First-principles data

At the PBEsol level, Ag segregated at the Σ3 (112)[1-10] symmetric tilt grain boundary in fcc Cu (0.63 nm² per solute atom) (remark: the same calculation in r2SCAN missed its lab check) shows an E_seg at the most favorable segregation site, relative to a substitutional site in bulk Cu (negative if bound) of -0.24 eV.